{"formula": "*CH₃CH(CH₃)NCHCHNC(CH₃)CH₃ → *CH₃CH(CH₃)NCHCHNC(CH₂)CH₃ + *H on the Ni/Si-terminated NiSi(111) facet", "xc": "harmonic transition-state theory on optB88-vdW//rev-vdW-DF2", "remark": "the same calculation in rev-vdW-DF2 missed its lab check on barriers", "log10(k_rev/s⁻¹) at 300 °C, per site at unit coverages": -1.4}